DFT results

Compound; Space group; Method; Result
monoclinic In₂UCl₄F₂; C2/m, monoclinic; r²SCAN+rVV10; average volume per atom 25.2 Å3/atom
monoclinic CsTl₂WCl₈; P2/m, monoclinic; r²SCAN+U+rVV10; "closest W–Cl contact distance 2.30 angstrom; closest Tl–Cl contact distance 2.89 angstrom; closest Cs–Cl contact distance 3.50 angstrom"
Rb2Li14Pb3O14; Immm; DFT (r2SCAN); "closest Li–O contact distance 1.89 angstrom; closest Pb–O contact distance 2.14 angstrom; closest Rb–O contact distance 3.09 angstrom"
triclinic BaCaAs₂O₇; P1̄, triclinic; DFT (r2SCAN); "oxygen 2p occupation number per atom 5.1; mean energy of the filled oxygen 2p states measured from the valence band edge -1.82 eV"